Compound & Space group & Case & Method & Remark & Result \\
\hline
TiNbPdZn(110) surface & P4mm & 7.9 Å slab & hybrid DFT (HSE06) & - & calculated band gap 0.00 eV \\
RbCu2VS4 & Ama2 & Tl substituting for Rb, 1 in 4 & mBEEF & doubtful: it includes the strain energy of another functional's geometry & substitution energy 2.19 eV \\
CdZn$_4$Se$_2$Te$_3$(010) surface & Cm & 6.3 Å slab & optB88-vdW & - & ionization potential 5.57 eV \\
FrLuSe$_2$(11-20) surface & R-3m & 6.2 Å slab & DFT (PBEsol) & - & calculated band gap 1.36 eV \\
ZrCoSi(100) surface & Pnma & 6.4 Å slab & PET-OMat-S (machine-learned potential) & - & surface energy 2.12 J/m² \\
Al$_2$B$_3$N$_5$ & Imm2 & substitutional Ge on the B site ($\mathrm{Ge_{B}}$) (site 2 of 2), 1/15 substitution & r2SCAN+rVV10 & - & substitution energy 4.57 eV \\
AgSO$_4$ (silver(II) sulfate) & I-4 & (100) face, 8.8 Å slab & DFT-LDA & - & density of states within about 0.2 eV of the Fermi level 0.609 states/eV per atom \\
wurtzstannite copper zinc silicon selenide & - & substitutional Ni on the Si site ($\mathrm{Ni_{Si}}$), 1/4 substitution & BEEF-vdW & - & net spin moment of the cell 2.005 μB; largest spin moment on one atom 0.994 μB \\
NbSiSe & P4/nmm & two-dimensional crystal, 2-layer & HSE06+D3(BJ) & doubtful & work function 4.58 eV \\
Hf4IrAu & P4/mmm & (110) surface, 6.8 Å film & DFT (PBEsol) & - & surface energy 2.04 J/m² \\
Nb7Ru6B8 & P6/m & P substituting for B (6-fold site), 1 in 16 & DFT (r2SCAN) & - & density of states within about 0.4 eV of the Fermi level 0.425 states/eV per atom \\
Ca$_4$IrO$_6$ & R-3c & substitutional Zr on the Ca site ($\mathrm{Zr_{Ca}}$) (6-fold site), 1/16 substitution & TASK & - & calculated widest gap near the Fermi level 3.069 eV; calculated gap between filled and empty levels 0.000 eV \\
Fe3GaSn2 & P6/mmm & neutral Ga vacancy, 36-atom cell, from the pure elements & PET-OMat-S+D3(BJ) (machine-learned potential) & - & formation energy 2.86 eV \\
TiRu3Al2 & P4/mmm & - & DFT (r2SCAN) & - & formation energy -0.79 eV per atom \\
Fe$_3$Co$_2$Pt$_7$Ni$_2$ & P4/mmm & - & EAM (force field) & - & elastic constant C44 89.94 GPa; Poisson's ratio (Hill average) 0.376 \\
Y$_2$In$_3$Al$_3$N$_8$ & P-4 & neutral Al vacancy ($\mathrm{V_{Al}}$) (site 1 of 2), periodic cell with 32 atoms & TASK & - & calculated widest gap near the Fermi level 0.664 eV; calculated gap between filled and empty levels 0.048 eV \\
Co$_4$Ni(001) surface & Immm & 6.1 Å slab & GAM & doubtful: it includes the strain energy of another functional's geometry & surface energy 2.73 J/m² \\
Ti$_2$TaCo$_3$(101) surface & P4/mmm & 11.0 Å slab & r2SCAN+rVV10 & - & work function 4.09 eV \\
A15 tungsten & - & - & DFT (r2SCAN) & - & density of states within about 0.4 eV of the Fermi level 0.381 states/eV per atom \\
CaLaCo4As4 & P4/mmm & - & DFT-LDA & - & net magnetic moment 0.29 μB per atom \\
AsSBr & P2$_1$/m & - & PET-OMAD-S+D3(BJ) (machine-learned potential) & - & shear modulus (Hill average) 9.84 GPa; Young's modulus (Hill average) 26.46 GPa; Poisson's ratio (Hill average) 0.344 \\
IrNiCu$_2$ & P4mm & - & SevenNet-l3i5 (machine-learned potential) & - & elastic constant C44 84.76 GPa; Poisson's ratio (Hill average) 0.331; longitudinal speed of sound in a polycrystal 4.229 km/s; transverse speed of sound in a polycrystal 2.128 km/s; elastic Debye temperature 305.9 K \\
Au$_5$Zn$_2$Al$_2$(001) surface & C2/m & 10.4 Å slab & HSE12s & - & work function 4.47 eV \\
BaSr$_3$Zn$_2$ & P4mm & substitutional La on the Sr site ($\mathrm{La_{Sr}}$) (13-fold site), 1/12 substitution & hybrid DFT (HSE06) & doubtful & substitution energy -0.02 eV \\